Calculated properties

compound & symmetry & system & functional & remark & ²⁷Al nuclear quadrupole coupling constant (NQCC) [MHz] & atomic spin population (Voronoi partitioning) [electrons] \\
\hline
α-Al$_2$O$_3$ & R-3c, No. 167 & H interstitial defect (H$_{\mathrm{i}}$), charge 0, spin 1/2, about S6 symmetry, nucleus: Al with 6 O at 1.85 to 1.97 Å, 3.66 Å from the atom with the most spin, mean of 6 alike & PBEsol on HSE06 geometries & this charge is never the stable one & 2.06 & 0.003 \\